Crystal, Symmetry, System, Theory, Result
La4BiSb, I4mm, "Si substituting for Sb, 1 in 5", r2SCAN meta-GGA, electronic DOS in a window of about ±0.4 eV centered on the Fermi energy 1.093 states/eV per atom
Zr4Nb2C3N3, "P-3m1, trigonal", -, TPSS, electronic DOS in a window of about ±0.4 eV centered on the Fermi energy 0.293 states/eV per atom
Co2B, I4/mcm, "C substituting for B, 25% C", DFT (PBE), electronic DOS in a window of about ±0.4 eV centered on the Fermi energy 1.026 states/eV per atom; spin polarization near E_F -51.47 %; total magnetic moment per cell 8.02 μB; highest spin moment of any atom 1.033 μB
hR6-calcium disilicide, -, "neutral Si vacancy (site 2 of 2), supercell size: 24 atoms", MS2, electronic DOS in a window of about ±0.4 eV centered on the Fermi energy 0.220 states/eV per atom
La2Pt3AuSn4, "Amm2, orthorhombic", -, DFT (PBE), electronic DOS in a window of about ±0.4 eV centered on the Fermi energy 0.501 states/eV per atom
NbRu3Al2, "Cmmm, orthorhombic", -, DFT (PBEsol), electronic DOS in a window of about ±0.4 eV centered on the Fermi energy 0.395 states/eV per atom
LiCo2, "P6_3/mmc, hexagonal", -, AM05, electronic DOS in a window of about ±0.4 eV centered on the Fermi energy 1.022 states/eV per atom; spin polarization near E_F -57.16 %; highest spin moment of any atom 1.574 μB
Mn2Co2N, Cmmm, -, r2SCAN meta-GGA, electronic DOS in a window of about ±0.4 eV centered on the Fermi energy 0.568 states/eV per atom; spin polarization near E_F -10.55 %; highest spin moment of any atom 2.514 μB
Ta3NbSi4C8, "P3m1, trigonal", "neutral Nb-on-Si antisite (site 2 of 4), supercell size: 48 atoms", DFT (PBE), electronic DOS in a window of about ±0.4 eV centered on the Fermi energy 0.224 states/eV per atom
Ga3AlN3As, "P3m1, trigonal", "neutral Ga vacancy (next to 4 N), supercell size: 32 atoms", DFT-LDA, electronic DOS in a window of about ±0.4 eV centered on the Fermi energy 0.097 states/eV per atom
ordered CuSe0.5Te0.5, "Pmm2, orthorhombic", -, PBE+D3(BJ), electronic DOS in a window of about ±0.4 eV centered on the Fermi energy 0.443 states/eV per atom
TiVGe2Si2, F222, -, r²SCAN+rVV10+SOC, electronic DOS in a window of about ±0.4 eV centered on the Fermi energy 0.354 states/eV per atom